First-principles data

r²SCAN+rVV10 gives single Cu atom on freestanding 1T-SnS2 monolayer with one S vacancy in the top S layer (where the adatom comes to rest after approaching the upper face) a QTAIM charge of Cu of 0.42 e, a local magnetic moment on the Cu atom from Hirshfeld partitioning of 0.17 μB, a spin moment of the whole cell (N↑ − N↓) of 1 μB, a minimum Cu–S distance of 2.14 Å and a minimum Cu–Sn distance of 2.50 Å. r²SCAN on r²SCAN+rVV10 geometries predicts that a surface Cu atom (bonded to H and 9 Cu, and to Si of the adsorbate; 0.1 Å above the adsorbate-free surface's top heavy atom) beside the adsorbed product of the step SiH2Cl2 → SiH2Cl* + Cl* on clean Cu(111) surface (coverage 1.14 × 10¹⁴ cm⁻²) (remark: the product may have lower forms) has a net Bader charge of the copper atom in the ground state of 0.04 e and a Bader charge on core-ionised Cu, counting the hole's positive charge of 0.56 e.